Calculated properties

- a-InGaZnO4 (low density, 5.53 g/cc), O atom (neighbours Ga at 1.89 Å (which has 4 O), In at 2.10 Å (5 O), In at 2.11 Å (6 O)), defect-free, quenched sample 2, 1 eV broadening, energy scale calibrated to ZnO's measured peak: LAK with a full core hole on r2SCAN geometries (remark: not checked against measurements; a learned potential made the glass) peak cross-section of the O K-edge absorption (1st of 4 peaks) 0.90 Mb, peak cross-section of the O K-edge absorption (2nd of 4 peaks) 0.87 Mb, peak cross-section of the O K-edge absorption (3rd of 4 peaks) 0.71 Mb, peak cross-section of the O K-edge absorption (4th of 4 peaks) 0.36 Mb